ordered Al₁.₂₅Ga₀.₇₅O₃ (P1) was studied in DD-r2SCANH, where its theoretical bandgap energy equals 7.40 eV.

Within r2SCAN0, AlInSc₂N₄ (Cmmm) is found to have a theoretical bandgap energy of 3.09 eV.